Simulation summary

Formula & Symmetry & Theory & Mean imaginary part of the interband dielectric function from 800 to 2500 nm \\
\hline
CNSc$_{4}$ & P2/m & r²SCAN & 15 \\